DFT results

The (10-10) surface of NaLuSe2 (R-3m) (10.4 Å film) was studied in DFT (r2SCAN), where its ionisation energy equals 4.26 eV.
Within DFT (r2SCAN), the (010) Cd5SSe2Te2 surface (Cm) (t_film = 8.8 Å) is found to have a conduction band minimum below the vacuum level of 4.00 eV.
Within OFR2, a nickel-for-tungsten substitution (NiW) in D019 Ir3W (1 in every 6 substituted) is found to have an average DOS within approximately ±0.4 eV of the Fermi level of 0.665 states/eV per atom, a spin polarisation near the Fermi level of -9.29 %, a net spin magnetic moment per cell of 1.55 Bohr magnetons and a largest single-site spin moment (m_max) of 0.783 Bohr magnetons.
A sulfur-for-chlorine substitution (SCl) (site 2 of 2) in Fr2AsCl5 (I4mm) (1 in every 20 substituted) was studied in r2SCAN+rVV10, where its net spin magnetic moment per cell equals 1 Bohr magnetons and its largest single-site spin moment (m_max) equals 0.216 Bohr magnetons.